Ca3TaN3 [Cmcm], (001) surface, 7.6 Å film by HISS → CBM depth below vacuum 2.85 eV
Fe2Co4Si3Ge [Pmm2] by MACE-MPA-0 (machine-learned potential) → highest Γ-point phonon frequency of the simulation cell 387.8 cm^-1, energy of mixing ΔE_mix (reference states: FeCo₂Ge₂ and FeCo₂Si₂, both in space group Pmma) 2.057 meV/atom
RhZn₂Al₆ [P31m], neutral missing Al atom (4-fold site), relative to the pure elements, supercell of 27 atoms by DFT-PBEsol → formation energy 1.38 eV
CaAu₆Si₂ [P4/mmm] by DFT-HSE06 → near-Fermi-level density of states (DOS, window half-width ≈ 0.4 eV) 0.252 states/eV per atom
SnTe2 [P-3m1], (11-20) surface, 10.7 Å film by rev-vdW-DF2 → calculated Eg 0.00 eV
ScMnFe₄ [F4̄3m], Al substitutional on Fe, 1 of 16 replaced by DFT-PBEsol → ΔE_sub -0.45 eV
Hf4ZrC5 [I4/m], (100) surface, 14.6 Å film by HISS → calculated Eg 0.00 eV
MnFe₄Pt₃Ni₄ [Pmmm], neutral missing Ni atom (next to 6 Fe, 2 Ni and 4 Pt), 48-atom supercell by DFT-PBEsol → near-Fermi-level density of states (DOS, window half-width ≈ 0.4 eV) 0.987 states/eV per atom, spin polarization P close to the Fermi level -28.09 %, cell spin magnetic moment 71.55 μ_B, largest local magnetic moment (spin contribution) 3.139 μ_B
K₂SrNiN₆O₁₂ [Fm3̄], neutral missing N atom, 44-atom supercell by DD-RSH-CAM → calculated widest gap in the density of states around EF 5.879 eV, calculated energy gap between occupied and unoccupied states 5.879 eV, cell spin magnetic moment 5 μ_B, largest local magnetic moment (spin contribution) 1.765 μ_B
Mg₂RuH₆ [Fm3̄m], neutral missing H atom, relative to the pure elements, supercell of 72 atoms by vdW-DF-cx (remark: doubtful: it includes the strain energy of another functional's geometry) → formation energy 1.51 eV
PtPdGe [P4/nmm] by PET-OMat-S (machine-learned potential) → mean atomic volume 15.9 A^3/atom
Mo₂S₂SeTe [Cm], nanosheet, 1L by rMGGAC → conduction-band effective mass 0.58 m_0